Computed values

When perovskite-type DyRh3B is calculated with r2SCAN (remark: 4f moments left out; the magnetic order is undecided), the largest atomic moment is 0.19 μB, the magnetisation is 0.09 T, the size of the spin polarisation at Fermi level is 3 % and the lead of parallel spins over the best other order is 2 meV per magnetic atom.